Formula & Space group & Theory & Result \\
\hline
tetragonal LaNi4As3 & P4/mmm, tetragonal & r2SCAN & Ni–As nearest-neighbor distance 2.34 angstrom; La–As nearest-neighbor distance 3.19 angstrom \\
rhombohedral NiOsF6 & R-3, rhombohedral & r²SCAN+U & Os–F nearest-neighbor distance 1.95 angstrom; Ni–F nearest-neighbor distance 2.00 angstrom \\
tetragonal Fe2PdAl3 & P4/mmm, tetragonal & r2SCAN & volume per atom 12.9 Å3/atom \\
orthorhombic KBeMnS3 & Cmcm, orthorhombic & r²SCAN shifted to the HSE06 gap & refractive index n along [100] at λ = 589 nm 3.24; RI at 589 nm (along b) 2.37; index of refraction along c at a wavelength of 589 nm 2.56 \\
trigonal GdScCCl2 & P3m1, trigonal & r²SCAN+rVV10 & electron effective mass m* 0.53 m_e \\
monoclinic InGa2AlS6 & C2/c, monoclinic & r2SCAN & C46 17.0 GPa \\
BaBiAuTe3 & P21/m & r²SCAN+rVV10 & average Bader charge of Ba 1.39 e; average Bader charge of Bi 0.90 e; average Bader charge of Au -0.28 e; average Bader charge of Te -0.67 e \\
triclinic C9H10N4O2 & P-1, triclinic & r²SCAN+rVV10 & hole eff. mass (6° from a) 2.0 m_e; mh* (17° from c) 10 m_e \\